Calculated properties

Crystal, Symmetry, Case, Functional, Remark, Zero-field splitting D (spin-spin part only) [MHz], Size of the zero-field splitting E (spin-spin part only) [MHz]
zinc-blende silicon carbide, -, "Be replacing Si, 3C polytype, charge 0, spin 1, about C2v symmetry", PBEsol on HSE06 geometries, such values missed their lab check; not corrected for spin contamination, 1374, 309
wurtzite aluminum nitride, -, "Ga–N defect pair (Ga_Al–N_i), q = +1, S = 1, approx. Cs point group", r²SCAN on HSE06 geometries, such values missed their lab check; not corrected for spin contamination; values under 150 MHz may be the supercell's, 19104, 55
alpha-Al2O3, R-3c, "C on O's site next to Y on Al's site, charge 0, spin 1, about C1 symmetry", PBEsol on HSE06 geometries, such values missed their lab check; not corrected for spin contamination; values under 150 MHz may be the supercell's, 18748, 106